DFT results

1. orthorhombic AuTi3N (Cmcm): r2SCAN imaginary part of the interband dielectric function at 0.5 eV 48, imaginary part of the interband dielectric function at 0.75 eV 42, imaginary part of the interband dielectric function at 1 eV 37, imaginary part of the interband dielectric function at 1.25 eV 26, imaginary part of the interband dielectric function at 1.5 eV 29, imaginary part of the interband dielectric function at 2 eV 23
2. tetragonal ZnPt7Si2 (I4/mmm): r2SCAN imaginary part of the interband dielectric function at 0.5 eV 99, imaginary part of the interband dielectric function at 0.75 eV 52, imaginary part of the interband dielectric function at 1 eV 42, imaginary part of the interband dielectric function at 1.25 eV 49, imaginary part of the interband dielectric function at 1.5 eV 35, imaginary part of the interband dielectric function at 2 eV 27
3. tetragonal InRuSc2C (P4/mmm): r2SCAN imaginary part of the interband dielectric function at 0.5 eV 21, imaginary part of the interband dielectric function at 0.75 eV 14, imaginary part of the interband dielectric function at 1 eV 16, imaginary part of the interband dielectric function at 1.25 eV 19, imaginary part of the interband dielectric function at 1.5 eV 21, imaginary part of the interband dielectric function at 2 eV 17
4. orthorhombic InY (Pnma): r2SCAN imaginary part of the interband dielectric function at 0.5 eV 47, imaginary part of the interband dielectric function at 0.75 eV 31, imaginary part of the interband dielectric function at 1 eV 32, imaginary part of the interband dielectric function at 1.25 eV 29, imaginary part of the interband dielectric function at 1.5 eV 27, imaginary part of the interband dielectric function at 2 eV 20
5. cubic Ru3ThC (Pm-3m): r2SCAN imaginary part of the interband dielectric function at 0.5 eV 32, imaginary part of the interband dielectric function at 0.75 eV 32, imaginary part of the interband dielectric function at 1 eV 23, imaginary part of the interband dielectric function at 1.25 eV 17, imaginary part of the interband dielectric function at 1.5 eV 16, imaginary part of the interband dielectric function at 2 eV 16
6. SrPt2Sn2 (P21/m): r2SCAN imaginary part of the interband dielectric function at 0.5 eV 51, imaginary part of the interband dielectric function at 0.75 eV 54, imaginary part of the interband dielectric function at 1 eV 39, imaginary part of the interband dielectric function at 1.25 eV 33, imaginary part of the interband dielectric function at 1.5 eV 27, imaginary part of the interband dielectric function at 2 eV 15
7. cubic ordered Sr0.5Ca0.5Mg0.5Zn0.5 (F-43m): r2SCAN imaginary part of the interband dielectric function at 0.5 eV 59, imaginary part of the interband dielectric function at 0.75 eV 16, imaginary part of the interband dielectric function at 1 eV 8.0, imaginary part of the interband dielectric function at 1.25 eV 8.7, imaginary part of the interband dielectric function at 1.5 eV 11, imaginary part of the interband dielectric function at 2 eV 12
8. monoclinic AlNb4Ta5 (C2/m): r2SCAN imaginary part of the interband dielectric function at 3 eV 15, imaginary part of the interband dielectric function at 5 eV 16
9. tetragonal CuPtRh2 (I-4m2): r2SCAN imaginary part of the interband dielectric function at 0.5 eV 146, imaginary part of the interband dielectric function at 0.75 eV 90, imaginary part of the interband dielectric function at 1 eV 81, imaginary part of the interband dielectric function at 1.25 eV 68, imaginary part of the interband dielectric function at 1.5 eV 69, imaginary part of the interband dielectric function at 2 eV 34
10. cubic NiCoSc2 (Fm-3m): r2SCAN imaginary part of the interband dielectric function at 3 eV 11, imaginary part of the interband dielectric function at 5 eV 8.6
11. orthorhombic Sc4LaS6 (Cmcm): r2SCAN imaginary part of the interband dielectric function at 0.5 eV 27, imaginary part of the interband dielectric function at 0.75 eV 13, imaginary part of the interband dielectric function at 1 eV 8.1, imaginary part of the interband dielectric function at 1.25 eV 8.5, imaginary part of the interband dielectric function at 1.5 eV 7.9, imaginary part of the interband dielectric function at 2 eV 2.0
12. tetragonal Ru4Y2Ge3P (P4mm): r2SCAN imaginary part of the interband dielectric function at 3 eV 10, imaginary part of the interband dielectric function at 5 eV 8.4